DFT results

Cs2Th(SH)2S2 (space group P-1) / r2SCAN+rVV10 shifted to the HSE06 gap / RI at 589 nm (close to the ab-plane normal) 2.00 / RI at 589 nm (vibration direction 7° from b) 2.04 / 589 nm refractive index along an indicatrix axis inclined at 5° to a 2.17
K2Cu3Ge5O14 (space group P-1) / r2SCAN+U / potassium electric field gradient (V_zz) 1.87 ×10²¹ V/m² / electric field gradient asymmetry η at the potassium nucleus 0.95 / K NQCC (absolute value) 2.72 MHz / highest K NQR frequency 1.55 MHz
Rb2NiTiS4 (space group P-1) / r2SCAN+rVV10 / effective electron mass in the a direction 17 mₑ / m_e* at 14° from the (010) plane normal 29 mₑ
K2Sb2Se3S (space group P1) / r2SCAN+rVV10 / shortest Sb–S distance 2.44 Å / shortest Sb–Se distance 2.58 Å / shortest K–Se distance 3.22 Å / shortest K–S distance 3.23 Å